First-principles data

formula  symmetry  case  theory  remark  result
gaseous Cu(Me-amd)2⁻  -  rearranged, anion of: bis(N,N'-dimethylacetamidinato)copper  ωB97M-V//ωB97X-D3(BJ)  -  ground-state multiplicity 1
InGaZnO4:Nb (R3m) at a doping concentration of 7.7×10²⁰ cm⁻³ (6.25% of In replaced)  -  Ga and Zn separated into different layers, periodic neutral dopants, undoped r2SCAN lattice parameters, site sym. 3m, w/o SOC  LAK on r2SCAN geometries  the same calculation in HSE06 missed its lab check; another form is close in energy, and other methods may prefer it  calculated electron-induced band gap change in the pristine host (jellium model, equal carrier density) 0.010 eV; absorption-edge blueshift for the pristine host with as many added electrons and a uniform compensating background 0.990 eV; optical mass m_opt with the donors replaced by host atoms and jellium at the same free-electron count 0.393 m0; unscreened ħω_p (undoped host, same electron count, jellium background) 1.64 eV
Ge(110), with one H on each top Ge atom  -  etch step (*Ge)(*GeH)2Ge• + BCl3(g) → (*Ge)(*GeH)2GeCl + BCl2(g) (the dangling bond taking Cl from BCl3), 1.36 nm² cell  HSE06-D3(BJ)//r2SCAN+rVV10  its k-points omit Γ, so the gap may be too wide  calculated E_gap (thin slab, incl. surface states, before reaction) 1.14 eV; energy of the highest occupied state of the initial slab, referenced to vacuum -5.04 eV; vacuum-aligned LUMO level of the starting slab -3.90 eV; calculated E_gap (thin slab, incl. surface states, TS) 2.33 eV; calculated electronic gap of the thin product slab (surface states included, no gas-phase products present) 2.47 eV; highest occupied eigenvalue of the reacted slab, referenced to the vacuum level, with no gas-phase products present -5.38 eV
Mg/Zr co-doped rocksalt Al0.75Sc0.25N with 8.33% Mg and 8.33% Zr on the cation sites  -  zero external stress, random alloy modelled by one Al28Sc12Zr4Mg4N48 SQS  r2SCAN+rVV10  -  average effective coordination number of Zr 5.9; average bond distance of Zr to its bonded neighbors 2.168 angstrom; average effective coordination number of N 5.7; average bond distance of N to its bonded neighbors 2.110 angstrom
polar orthorhombic (Pca21) ZrO2 with Gd on 12.5% of the cation sites and compensating vacancies on 3.12% of the O sites  -  clamped to the polar phase's (001) plane at 0% biaxial strain, in its own lowest orientation, one quasi-random Zr28Gd4O62 cell  DFT (r2SCAN)  not checked against measurements  pseudocubic short-axis length 5.122 angstrom; median of the three pseudocubic lattice parameters 5.180 angstrom; largest pseudocubic lattice parameter 5.309 angstrom
amorphous In-Ga-O with In:Ga = 1:5  -  O atom (bonded to 3 Ga at 1.88 to 1.95 Å) (the higher in coupling of 2 such), defect-free quenched configuration #8  DFT (r2SCAN)  such values missed their lab check; a learned potential made the glass  C_Q(¹⁷O) 5.70 MHz; asymmetry parameter η of the electric field gradient tensor 0.38
hydroxylated monoclinic HfO2(-111), with 2.3 terminal OH and 2.3 bridging OH per nm²  -  C atom (in C4H12NSi; bonded to 3 H and C; one of 2 alike) of the adsorbed product of the step O-H* + SiH2(NEt2)2 → O-SiH2(NEt2)* + HNEt2, coverage 0.76 per nm²  r2SCAN ΔSCF on r2SCAN+rVV10 geometries  its lab check passed, but had no case like this; the product may have lower forms  C 1s binding energy (referenced to the vacuum level of the adsorbate-free surface, calibrated to one measured line) 289.79 eV
Zn7MgSe8  F-43m  Mo_i center, ordered alloy, at the chemical-potential limit that minimizes the defect formation energy, μ_Mo = 0 eV referenced to the element  r2SCAN with HSE06 band edges  a lower state may be missing; an unsure finite-size correction; not checked against measurements  E_f(q = +4, EF = E_VBM) 1.29 eV; E_f(q = +3, EF = E_VBM) 0.52 eV
pristine Mo(110) after an uptake of 1.2 N atoms nm⁻²  -  recoil ejection of Mo from the surface, surface-normal outward recoil, Er = 9.643 eV, Mo with 10 Mo-Mo / 1 Mo-N bonds to the surface, 1.10 Å below the topmost atom, lateral cell 0.84 nm², 0 K, one trajectory  r2SCAN molecular dynamics  -  restoring force on Mo at 13.41 fs 2.50 eV/Å; restoring force on Mo at 24.42 fs 1.92 eV/Å; restoring force on Mo at 38.48 fs 1.99 eV/Å; restoring force on Mo at 51.09 fs 2.44 eV/Å; restoring force on Mo at 67.62 fs 2.69 eV/Å; restoring force on Mo at 87.27 fs 2.58 eV/Å
amorphous In-Zn-O with In:Zn = 1:1  -  In atom (bonded to 5 O; 3.97 Å from the defect) at interstitial H (charge -1; as H on metal; nearest metals Zn at 1.7 Å, Zn at 1.8 Å, Zn at 2.8 Å, Zn at 3.1 Å and In at 3.5 Å)  DFT (r2SCAN)  such values missed their lab check, which had only other elements; a learned potential made the glass; usually not the lowest form at this charge  ¹¹⁵In quadrupole coupling C_Q (eQV_zz/h) 288 MHz; asymmetry parameter η of the electric field gradient tensor 0.01
an O vacancy with added 2 H near the interface of amorphous ZrO2 on amorphous Al2O3  -  0.1 Å into the amorphous Al2O3 from interface 1  HISS  one site in one model; the defect moves or rebonds away from this site; a lower structure may be missing; a nearby site is lower; a lower state of another sort isn't counted; not checked against measurements  total binding energy with respect to 2 isolated H atoms (positive = stable), with the charge state held at +2 3.35 eV
amorphous In-Zn oxide (In:Zn = 1:5)  -  O atom (bonded to 4 Zn; 2.55 Å from the defect) at an O vacancy (charge +2; the missing O was bonded to 1 In and 3 Zn; nearest metals Zn at 2.4 Å, Zn at 2.5 Å, Zn at 2.7 Å, Zn at 3.1 Å and In at 3.1 Å)  HSE06 on r2SCAN geometries  such values missed their lab check; a learned potential made the glass; includes a lasting rearrangement of the glass  C_Q(¹⁷O) -2.29 MHz